Simulation summary

We ran DFT-r2SCAN on rhombohedral ZnRh$_{2}$CoSc$_{4}$ in R$\bar{3}$m (remark: metallic, and in good metals electrons carry most of the heat) and found that its K/G is 2.28, its longitudinal sound velocity is 5.40 km s⁻¹, its S-wave velocity V$_{S}$ is 2.84 km s⁻¹, its average sound speed v$_{avg}$ is 3.18 km s⁻¹, its θ$_{D}$ is 369 K and its minimum lattice thermal conductivity is 0.94 W/mK.
When LaAg5Al2 in Immm is calculated with DFT-r2SCAN (remark: metallic, and in good metals electrons carry most of the heat), the K/G is 3.48, the longitudinal sound velocity is 3.88 km s⁻¹, the S-wave velocity V$_{S}$ is 1.77 km s⁻¹, the average sound speed v$_{avg}$ is 1.99 km s⁻¹, the θ$_{D}$ is 218 K and the minimum lattice thermal conductivity is 0.56 W/mK.
We ran r2SCAN+rVV10 on monoclinic C$_{9}$H$_{16}$O$_{5}$Si$_{2}$ in C2/c and found that its K/G is 1.66, its longitudinal sound velocity is 3.74 km s⁻¹, its S-wave velocity V$_{S}$ is 2.16 km s⁻¹, its average sound speed v$_{avg}$ is 2.40 km s⁻¹, its θ$_{D}$ is 350 K and its minimum lattice thermal conductivity is 1.1 W/mK.
We ran r2SCAN+rVV10 on orthorhombic AuNa$_{2}$Sb in Cmcm and found that its K/G is 1.85, its longitudinal sound velocity is 2.93 km s⁻¹, its S-wave velocity V$_{S}$ is 1.64 km s⁻¹, its average sound speed v$_{avg}$ is 1.83 km s⁻¹, its θ$_{D}$ is 186 K and its minimum lattice thermal conductivity is 0.40 W/mK.